DFT results

Task: estimate the PBE result for Ti$_{2}$ZrHf$_{2}$N$_{5}$ [Cm] (ε$_{biax}$ = -2.4% in the (010) plane).
Answer: longest N bond length in the first coordination shell 2.253 angstrom and strain component in the direction normal to (010) 1.110 %

Q: What does PBEsol give for Ga$_{2}$NP [Pm] (ε$_{biax}$ = -1% in the (100) plane)?
A: The longest N bond length in the first coordination shell is 2.186 angstrom and the strain component in the direction normal to (100) is 0.835 %.

Q: What does PBE give for AlIn$_{6}$BN$_{2}$P$_{6}$ [Imm2] (under uniaxial strain of +1.5% in the [010] direction)?
A: The longest N bond length in the first coordination shell is 2.255 angstrom and the mean transverse strain ε$_{trans}$ is -0.419 %.

Task: estimate the PBE result for In$_{2}$ScYN$_{4}$ [Fmmm] (under uniaxial strain of -1.5% in the [010] direction).
Answer: longest N bond length in the first coordination shell 2.440 angstrom and mean transverse strain ε$_{trans}$ 0.441 %

Q: What does r2SCAN give for Zr2Mo5CrN8 [P2/m] (at 3 GPa)?
A: The longest N bond length in the first coordination shell is 2.268 angstrom and the relative volume variation is -0.915 %.

Task: estimate the r2SCAN result for Na$_{3}$BN$_{2}$ [P2$_{1}$/c] (ε$_{biax}$ = -1.6% in the (100) plane).
Answer: longest N bond length in the first coordination shell 1.346 angstrom

Q: What does PBE give for NbTa$_{2}$N$_{3}$ [Pmc2$_{1}$]?
A: The longest N bond length in the first coordination shell is 2.187 angstrom.

Task: estimate the r2SCAN result for WTa$_{5}$N$_{3}$ [Cm] (ε$_{biax}$ = -3% in the (100) plane).
Answer: longest N bond length in the first coordination shell 2.161 angstrom and strain component in the direction normal to (100) 2.571 %

Task: estimate the PBEsol result for Ga$_{2}$InN$_{3}$ [Cm] (ε$_{biax}$ = -1.5% in the (001) plane).
Answer: longest N bond length in the first coordination shell 2.143 angstrom and strain component in the direction normal to (001) 0.880 %

Q: What does r2SCAN give for ordered Sc$_{0.75}$Al$_{0.25}$N [Pmmm] (ε$_{biax}$ = +1.5% in the (100) plane)?
A: The longest N bond length in the first coordination shell is 2.287 angstrom and the strain component in the direction normal to (100) is -0.590 %.

Task: estimate the r2SCAN result for HfZr2N3 [Immm] (-1% biaxial strain in the (100) plane).
Answer: longest N bond length in the first coordination shell 2.307 angstrom and strain component in the direction normal to (100) 0.670 %

Task: estimate the PBE result for NaNO2 [Imm2] (+1% uniaxial strain along [010]).
Answer: longest N bond length in the first coordination shell 1.273 angstrom and mean transverse strain ε$_{trans}$ -0.310 %

Task: estimate the PBE result for ordered W$_{0.5}$Mo$_{0.5}$N [Pmm2].
Answer: longest N bond length in the first coordination shell 2.238 angstrom

Q: What does r2SCAN give for MoTi$_{2}$Hf$_{3}$N$_{6}$ [Pm] (ε$_{biax}$ = -2.4% in the (010) plane)?
A: The longest N bond length in the first coordination shell is 2.252 angstrom and the strain component in the direction normal to (010) is 1.721 %.

Task: estimate the PBEsol result for FeLi$_{3}$N$_{2}$ [Ibam] (external pressure of 4 GPa).
Answer: longest N bond length in the first coordination shell 2.099 angstrom and relative volume variation -3.385 %

Task: estimate the PBE result for ordered Ge$_{0.5}$Si$_{2.5}$N$_{4}$ [Pm] (ε$_{biax}$ = -0.8% in the (001) plane).
Answer: longest N bond length in the first coordination shell 1.841 angstrom

Task: estimate the PBEsol result for Ga$_{5}$N$_{2}$As$_{3}$ [C2] (ε$_{biax}$ = -1% in the (100) plane).
Answer: longest N bond length in the first coordination shell 2.025 angstrom and strain component in the direction normal to (100) 0.862 %

Task: estimate the PBEsol result for GeSi2N4 [P21/m] (+0.8% uniaxial strain along [010]).
Answer: longest N bond length in the first coordination shell 1.852 angstrom and mean transverse strain ε$_{trans}$ -0.157 %

Task: estimate the PBEsol result for Al$_{2}$GaInN$_{4}$ [Pm] (ε$_{biax}$ = +2.25% in the (010) plane).
Answer: longest N bond length in the first coordination shell 2.184 angstrom and strain component in the direction normal to (010) -1.376 %

Task: estimate the PBE result for SnZn$_{4}$GeSi$_{2}$N$_{8}$ [P1] (ε$_{biax}$ = -2% in the (001) plane).
Answer: longest N bond length in the first coordination shell 2.101 angstrom and strain component in the direction normal to (001) 1.541 %

Task: estimate the PBEsol result for In$_{2}$Sc$_{2}$YN$_{5}$ [Immm] (ε$_{biax}$ = +1% in the (100) plane).
Answer: longest N bond length in the first coordination shell 2.361 angstrom and strain component in the direction normal to (100) -0.513 %

Q: What does PBEsol give for ordered In$_{0.25}$Al$_{0.75}$N [Cm] (under uniaxial strain of -1% in the [001] direction)?
A: The longest N bond length in the first coordination shell is 2.118 angstrom and the mean transverse strain ε$_{trans}$ is 0.268 %.

Q: What does PBE+D3(BJ) give for AlB$_{2}$N$_{3}$ [Amm2] (external pressure of 2 GPa)?
A: The longest N bond length in the first coordination shell is 1.649 angstrom and the relative volume variation is -5.673 %.

Task: estimate the PBEsol result for MoNb$_{2}$ZrN$_{4}$ [P2/m] (under uniaxial strain of +0.8% in the [010] direction).
Answer: longest N bond length in the first coordination shell 2.274 angstrom and mean transverse strain ε$_{trans}$ -0.210 %